Within DFT (PBE), TiTaC₂ (R3̄m) is found to have an electronic DOS in a window of about ±0.2 eV centered on the Fermi energy of 0.292 states/eV per atom and a mean magnitude of the group velocity on the Fermi surface of 6.860 10⁵ m/s.
Within DFT (PBE), RuCuAl₄ (P4/mmm) (+2.25% shear strain between [100] and [001]) is found to have an electronic DOS in a window of about ±0.2 eV centered on the Fermi energy of 0.344 states/eV per atom.
Within DFT (PBEsol), GaIn₂AsSb₂ (Imm2) (remark: without LO-TO splitting) is found to have a top zone-centre optical mode of 221 cm⁻¹.
AlAg (R3̄m) was studied in DFT (PBE), where its bulk modulus K equals 88 GPa.
PdAu6CuIn2 (P3m1) was studied in AM05 (remark: doubtful), where its electronic DOS in a window of about ±0.2 eV centered on the Fermi energy equals 0.345 states/eV per atom.
Within DFT (PBE), TaGeSi (I4mm) is found to have a cell volume per atom of 15.6 Å3/atom.
CuCo₂Ni (I4/mmm) was studied in SevenNet-l3i5 (machine-learned potential), where its cell volume per atom equals 11.1 Å3/atom.
Within DFT (PBE), FeCo₂Mn₂ (I4/mmm) is found to have a calculated Eg of 0.00 eV.
Within DFT (PBEsol), MgIr₂O₄ (Fd3̄m) (+3% biaxial strain in the (001) plane, other dimensions held) is found to have a calculated lowest direct bandgap of 0.881 eV.
Within DFT (PBEsol), NiCo₃Si₄ (R3) is found to have a cell volume per atom of 10.7 Å3/atom.
A 2D form of PtS₂ (on the lattice of PtSe2) was studied in AM05, where its E_vac − E_VBM equals 6.12 eV.
LaTaCoAu (Amm2) (on the lattice of LaHfCoAu) was studied in DFT (PBEsol), where its mean NN distance equals 2.596 Å and its mean distance d_avg of the 7 nearest atoms from the Ta site equals 2.869 Å.
Ca₂BiTaO₆ (Pmm2) was studied in DFT-LDA, where its CBM effective mass equals 2.51 m_e.
Within MACE-MPA-0 (machine-learned potential), γ′-Fe₃NiN (+0.75% uniaxial strain along [110]) is found to have a strain-induced change in total energy of 0.442 meV per atom and a tension-positive uniaxial stress of 1.746 GPa.
Within rigid-ion Morse (force field), GeSnO₄ (Cmmm) (-1.5% uniaxial strain along [010]) (remark: without LO-TO splitting) is found to have a top zone-centre optical mode of 938 cm⁻¹.
Within DFT-LDA, KNa3Ga6 (I4mm) (-1.5% biaxial strain in the (001) plane) is found to have a unit-cell parameter a of 5.776 Å, a c-axis length of 13.39 Å, a mass density of 3.912 g cm⁻³, a mean NN distance of 2.704 Å, a distance from gallium to the closest atom in its first coordination shell of 2.337 Å and a maximum distance from Ga to its first-shell neighbors of 3.206 Å.
Within GFN1-xTB (tight binding), GeSi₃ (C2) (-1.5% biaxial strain in the (001) plane) is found to have a frequency of the lowest Γ-point optical mode (negative values denote imaginary frequencies) of 68.78 cm⁻¹.
Within DFT (PBE), In2GaAlO6 (Cm) (+3% biaxial strain in the (001) plane) is found to have a strain-induced change in total energy of 11.96 meV per atom and an average in-plane stress (σxx + σyy)/2 (tensile > 0) of 5.569 GPa.
Within DFT (PBE), NiCoB₂ (I4̄m2) is found to have an electronic DOS in a window of about ±0.2 eV centered on the Fermi energy of 0.324 states/eV per atom.
Ga₃Al₅As₈ (P3m1) (P3m1 order with 38% unlike pairs) was studied in PBEsol+D3(BJ), where its calculated Eg equals 0.94 eV.
Within r2SCAN+D4, NaSb (P63/mmc) (started as NiAs type) (remark: doubtful) is found to have a mean magnitude of the group velocity on the Fermi surface of 3.386 10⁵ m/s.
Within DFT (PBE), MnPtNi₂ (Pmmm) is found to have a formation energy per atom of -0.14 eV per atom.
In₂ClI (P4/mmm) was studied in HSE06@PBE, where its calculated lowest direct bandgap equals 1.269 eV.
CsRb₂Cr₂F₉ (P6₃/mmc) was studied in PBE+U, where its formation energy per atom equals -3.09 eV per atom.